DFT results

Q: What does mBJ give for InAl4GaSe5S [Cm] (remark: doubtful)?
A: The electron band mass is 0.49 m_e.

Q: What does rVV10 give for a 2D sheet of TaSn3S8 [C2/m] (2 layers)?
A: The DOS within ~0.2 eV of EF is 0.170 states/eV per atom.